At the r2SCAN+U level, MgCo3O6 (C2) shows an elastic constant (C11) of 342 GPa, an elastic constant (C12) of 99.1 GPa, an elastic constant (C13) of 54.4 GPa, an elastic constant (C22) of 362 GPa, an elastic constant (C23) of 59.0 GPa and an elastic constant (C33) of 173 GPa.

According to DFT-r2SCAN, MnPd6Cu2 (C2/m) has an elastic constant (C46) of -4.0 GPa.